Computed values

Crystal	Space group	Theory	Result
RuRhPt₆	No. 123	r2SCAN	D(EF) with spin-orbit interaction 1.31 per eV per atom; spin-orbit-corrected cohesive energy E_coh 5.27 eV atom⁻¹
C₁₅H₁₈O₄	No. 4	r2SCAN+rVV10	C 2p orbital occupancy per atom 2.8; occupied C 2p band center relative to the valence band maximum -4.55 eV; H 1s orbital occupancy per atom 0.7; occupied H 1s band center relative to the valence band maximum -4.97 eV; O 2p orbital occupancy per atom 4.5; occupied O 2p band center relative to the valence band maximum -3.87 eV